| Compound | Space group | System | Method | Remark | Result |
|---|---|---|---|---|---|
| initially clean TiN(100) after adsorption of 22.4 H atoms per nm² | - | removal of one surface atom as NH3(g), 0.71 nm² surface cell | RPBE//r2SCAN+rVV10 | not checked against measurements; a rebuilt layer, which a real surface needn't reach; an upper bound | energy cost of removal at the easiest site found, with any ligands abstracted from the surface 0.54 eV |
| Co | P6$_3$/mmc, #194 | (0001) cleavage with Mo replacing Co atoms at the fracture plane, 1 Mo per 4 primitive in-plane unit cells (planar density 4.78 × 10¹⁴ cm⁻²), electrically neutral cell, fracture plane between layers 1.98 Å apart, Mo inside the crystal before fracture | PBEsol | - | net Bader charge of molybdenum 0.60 e; closest Mo-Co contact 2.457 angstrom; Mo magnetic moment 0.35 μB; length increase ΔL perpendicular to the sheet 0.07 angstrom |
| EtNH2 adsorbed on α-cristobalite SiO2(101) with 4.9 single silanols per nm² | - | associative (non-dissociative) adsorption at 0.61 nm⁻² | rev-vdW-DF2//r2SCAN+rVV10 | the same calculation in r2SCAN+rVV10 missed its lab check | electronic adsorption energy ΔE$_{ads}$, exothermic negative -0.88 eV |
| polar orthorhombic Pca2₁ Hf$_{0.5}$Zr$_{0.5}$O$_2$ with Y on an Hf site paired with a vacant O site at the 180° domain wall on (100) | - | tetragonal pattern maintained, in-register polar layers, cation planes alternating along the c axis, defect charge +1, sites (0, 0, 0) and (0.25, -0.25, 0.25) in nonpolar parent coordinates, O site with CN = 3, DW area per defect 51 Å² | r2SCAN+rVV10 | not checked against measurements; the defect changes its form as the wall passes; a layer can be half reversed, so the wall's places are only nominal; the wall slides freely from some places; the fixed cell favours places midway through a step; the wall is held partway through a step, so it depends on the defects' spacing; uncorrected for its images' field, which can attract the wall | E$_b$ to the domain wall (positive if attractive) 0.702 eV |
| amorphous In-Ga-Zn oxide (In:Ga:Zn = 2:1:1) | - | O atom (bonded to 1 In and 2 Ga; 3.25 Å from the defect) at an O vacancy (charge 0; the missing O was bonded to 2 In and 1 Ga; nearest metals Ga at 1.6 Å, In at 1.7 Å, In at 2.2 Å, Zn at 3.8 Å and In at 3.9 Å) | HSE06 on r2SCAN geometries | such values missed their lab check; a learned potential made the glass | oxygen-17 quadrupolar coupling C_Q 4.78 MHz |
| *CH$_3$CH$_2$CH$_2$ → *CH$_3$CHCH$_2$ + *H on t-WSi$_2$(112) (tetragonal phase, Si-terminated) | - | - | rev-vdW-DF2 | not checked against measurements | ΔE$_{rxn}$ (species adsorbed separately) 0.19 eV |
| α-AlF3(01-12) with one added AlF3 unit | - | ligand transfer F* + SiHCl(CH3)2 → Cl* + SiHF(CH3)2, which hands Cl to the added Al atom (originally bonded to 5 F), 1.92 nm² cell | ωB97M-V//r2SCAN+rVV10 | r2SCAN+rVV10 missed its lab check on barriers | reaction barrier with respect to the adsorbed reactant 1.32 eV; E$_{TS}$ − E$_{separated}$ reactants 0.27 eV; reverse barrier height referenced to the adsorbed products 0.45 eV |
| Al-covered Ru(0001) surface (atomic Al adlayer) | - | surface cell area 1.02 nm² | rev-vdW-DF2 | lies above a mixture of thinner and denser layers in rev-vdW-DF2 | work function Φ at 3.9 nm⁻² 4.53 eV; mean atoms-in-molecules (Bader) net charge per adsorbate at 3.9 per square nanometre 0.92 e; work function Φ at 5.9 nm⁻² 4.49 eV; mean atoms-in-molecules (Bader) net charge per adsorbate at 5.9 per square nanometre 0.90 e; work function Φ at 7.9 nm⁻² 4.56 eV; mean atoms-in-molecules (Bader) net charge per adsorbate at 7.9 per square nanometre 0.80 e |
| O-site vacancy in amorphous quaternary In–Ga–Zn–O, In:Ga:Zn = 1:1:2 | - | simulation cell of 162 atoms, sample ID 5 | DD-PBE0 | a learned potential made the glass; not checked against measurements | (+2/0) charge transition level below the conduction band minimum, between the most stable site of each charge state 0.59 eV |
| CoSi | P2$_1$3, #198 | fluorine displaced off-center from the cobalt lattice site | RPBE | not checked against measurements | relative formation energy of F (most stable site = 0) under extreme Co-rich conditions, at which a native defect forms at no energy cost 1.06 eV; relative formation energy of F (most stable site = 0) under extreme Si-rich conditions, at which a native defect forms at no energy cost 0.00 eV; formation energy above that of the most favorable F site, for chemical potentials at the middle of their allowed range 0.00 eV |
| the gas-phase reaction Sn(CH2tBu)Cl3 → SnCl3 + CH2tBu | - | - | ωB97M(2)//PBE0-D3(BJ) | - | ΔH$_{diss}$(298 K) of the bond 291.3 kJ mol⁻¹ |
| polar orthorhombic ZrO$_2$ | - | substitutional silicon on the zirconium site (Si$_{Zr}$), growth conditions chosen to minimise the dopant's formation energy, chemical potentials of -7.16 eV (Si) and -8.99 eV (Zr) referenced to the elements | r2SCAN with HSE06 band edges | not checked against measurements | formation energy at the VBM for charge state 0 2.77 eV; formation energy at the VBM for charge state -1 7.56 eV; formation energy at the VBM for charge state -2 12.50 eV; formation energy with the Fermi level at midgap 2.77 eV |
| the gas-phase oxidative addition RhCl(PF3) + SiH2Cl2 → Rh(SiH2Cl)Cl2(PF3) | - | - | ωB97X-D3(BJ) | - | Hirshfeld partial charge on the Rh atom of the first reactant 0.35 e; R_Si–Cl (reacting bond in reactant 2) 2.04 angstrom; BO_Mayer(Si–Cl) of the reacting bond in reactant 2 1.18; Hirshfeld charge at the Si center of the second reactant 0.35 e |
| SiCl$_3$N(CH$_3$)$_2$(ads) → SiCl$_2$N(CH$_3$)$_2$(ads) + Cl(ads) on Si-terminated RhSi(011) (MnP type, axes b < a < c) | - | - | r2SCAN+rVV10//rev-vdW-DF2 | not checked against measurements | ΔE$_{rxn}$ (species adsorbed separately) -1.70 eV |
| adsorbed SiCl$_4$ on bare Ni(111) | - | coverage 1.20 per nm², reacted: split into SiCl2 (on Ni) and 2 × Cl (on Ni), 2 Si-Cl bonds opened | vdW-DF2 | the same calculation in r2SCAN+rVV10 missed its lab check; other products may be lower | energy change on reactive adsorption of the gas-phase molecule (negative if exothermic) -1.48 eV |
| GaN | - | vacancy–silicon complex (V$_{Ga}$–Si$_{Ga}$), charge 0, spin 1, about C1 symmetry, nucleus: N with 3 Ga at 1.91 to 1.93 Å, 3.6 Å from the atom with the most spin | r2SCAN on HSE06 geometries | the ground state is unsure | C$_Q$(¹⁴N) 3.64 MHz; spin density integrated over the atom's Voronoi cell 0.789 electrons |
| gas-phase protolysis Ir(MeCp)(cod) + HI → Ir(cod)I + MeCpH | - | MeCpH: 1-methylcyclopentadiene, cod: 1,5-cyclooctadiene | PBE0-D3(BJ)//ωB97X-D3(BJ) | the same calculation in ωB97M-V missed its lab check on transition metals' reaction enthalpies | Δ$_r$H(298 K) 74.3 kJ mol⁻¹ |
| electron-impact fragmentation of Ni(CO)(PH$_3$) gas into the anion Ni(PH$_3$)⁻ and the cation CO⁺ | - | - | PBE0-D3(BJ)//ωB97X-D3(BJ) | not checked against measurements; the double hybrid and the other functionals disagree | thermochemical onset at 0 K 15.68 eV |
| amorphous Al2O3 with 7.2 OH per nm² | - | reaction O-[C4H12NSi]* + WCl5 → O-WCl4* + [C4H12NSi]Cl at a full inhibitor layer of bis(dimethylamino)dimethylsilane (bound by SiMe2(NMe2)2 + H* → SiC4H12N* + C2H7N; 1.8 per nm²), less one molecule per cell,, 1.11 nm² cell | optB88-vdW//r2SCAN+rVV10 | not checked against measurements; an unconfirmed saddle; one patch of a glass that a learned potential made; other bonds change too; the slab has a lower form | energy of the transition state with respect to the separated reactants -1.12 eV; energy barrier with respect to the adsorbed state 0.81 eV |
| AlN (wurtzite), Lu content 8.33% of cation sites | - | (0001) thin film under +2% biaxial strain, one quasirandom Al$_{44}$Lu$_4$N$_{48}$ supercell | PBEsol | not checked against measurements | open-circuit LA velocity along c, v$_L$^D 8.75 km s⁻¹ |
| HF/β-Ga$_2$O$_3$(010) (reconstructed, initially bare, HF coverage 2.9 nm⁻²) | - | reaction HF(g) → HF(surface, split or whole), 1.37 nm² surface cell | HSE06//r2SCAN+rVV10 | not checked against measurements; a rebuilt layer, which a real surface needn't reach | integral reaction energy at this coverage, averaged from zero coverage -2.00 eV; average reaction energy from 0.7 per nm² to this coverage -1.92 eV |
| CuAu-I Ga$_{0.5}$Al$_{0.5}$As | - | substitutional zinc on the gallium site (Zn$_{Ga}$), ordered phase of the alloy | HSE06 | not checked against measurements | maximum stable charge state 0.00 e; lowest charge state that is stable -1 e |
| TiAlN$_2$ | I4$_1$/amd, #141 | vacancy-mediated nickel diffusion, ordered compound, not a random alloy, X_N–V_N pair (X = migrating atom) | r2SCAN | - | Bader charge of Ni in the lowest-energy configuration -2.16 e; m_Ni, lowest-energy state 0.01 μB; defect-induced volume change upon relaxation, lowest-energy state 9.4 Å3; shortest Ni–Al interatomic distance in the most stable configuration 2.12 angstrom; shortest Ni–Ti interatomic distance in the most stable configuration 2.16 angstrom |
| oxygen interstitial near the heterointerface of an amorphous HfO$_2$ film on amorphous InGaZn$_4$O$_7$ | - | 7.1 Å from interface 1 on the amorphous InGaZn$_4$O$_7$ side, bonds to 1 In, 1 O, 1 Zn in charge state 0 and to 1 Ga, 1 In, 1 Zn in charge state -2 | TASK | one site in one model; the glass itself may hold the carrier; the defect moves or rebonds away from this site; not converged with the cell's size; the same calculation in HSE06 missed its lab check | E(0/-2) − E$_V$, with E$_V$ of amorphous InGaZn$_4$O$_7$ 0.56 eV |
| polar orthorhombic (Pca21) ZrO$_2$ with La on 6.25% of the cation sites and Ta on 6.25% of the cation sites | - | (001) thin film under 0% biaxial strain, one quasirandom Zr$_{28}$La$_2$Ta$_2$O$_{64}$ supercell | r2SCAN | not checked against measurements | lattice parameter a 5.309 angstrom; lattice constant b 5.108 angstrom; c 5.131 angstrom |
| Mo | Im$\bar{3}$m, #229 | C_i at the pure screw dislocation, b = (1/2)⟨111⟩,, dislocation with b = 1/2⟨111⟩ lying along ⟨111⟩, defect–image distance 8.1 Å along the line | PBEsol | - | nearest-neighbor distance of C at the dislocation core 2.1 angstrom; q_Löwdin(C) at the dislocation core -0.73 e; distance of the lowest-energy site from the dislocation core centre 1.4 angstrom; excess Voronoi volume of its most stable site in the clean dislocation core 2.8 % |
| gas-phase reaction CH3NC(CH3)NCO → CH3NCCH2 + NHCO | - | - | r2SCAN+rVV10//PBE0-D3(BJ) | not checked against measurements | Δ$_r$H(298 K) 124.6 kJ mol⁻¹ |
| gas-phase dissociative electron attachment e⁻ + Ru(acac) → Ru + acac⁻ | - | acac: acetylacetonato | ωB97M-V//ωB97X-D3(BJ) | not checked against measurements; a ground state's spin is unsure; an atom's spin-orbit lowering may be too small | thermochemical onset at 0 K 0.75 eV |
| Mo-substitutional Co in freestanding ML 2H-MoTe$_2$ | - | - | r2SCAN+rVV10 | a lower bound, as the guest's own compounds aren't counted; not checked against measurements | E^f[D^0] at the Mo-rich limit, with hcp Co as the Co reservoir 2.11 eV; E^f[D^0] at the Te-rich limit, with hcp Co as the Co reservoir 1.44 eV |
| isolated neutral Ni–Ta diatomic system | - | lowest electronic state found, relative to the separated-atom limit | scalar-relativistic ωB97M-V | not checked against measurements | V(r = 0.35 Å) 7308.8 eV; V(r = 0.4 Å) 4917.2 eV; V(r = 0.45 Å) 3419.2 eV; V(r = 0.5 Å) 2444.9 eV; V(r = 0.6 Å) 1307.6 eV; V(r = 0.7 Å) 707.3 eV |
| a-InGaZnO (In:Ga:Zn = 1:4:1) | - | Ga atom (bonded to 5 O; 3.78 Å from the defect) at interstitial H (charge -1; as a hydroxyl; nearest metals Ga at 2.4 Å, Ga at 2.5 Å, In at 2.6 Å, Ga at 2.7 Å and In at 2.9 Å) | HSE06 on r2SCAN geometries | such values missed their lab check; a learned potential made the glass; metals trap two of the electrons, and in HSE06 such forms are almost never as stable as charge +1; includes a lasting rearrangement of the glass | ⁷¹Ga NMR quadrupolar coupling parameter C_Q 19.2 MHz |
| a-InGaZnO (In:Ga:Zn = 2:1:3) | - | O atom (neighbours Ga at 1.90 Å (which has 5 O), Zn at 1.99 Å (4 O), Zn at 2.03 Å (4 O), In at 2.61 Å (6 O)), no defects, quench #1 | LAK ΔSCF on r2SCAN geometries | not checked against measurements; a learned potential made the glass | ΔBE(O 1s) relative to the O mean in the defect-free film 0.09 eV |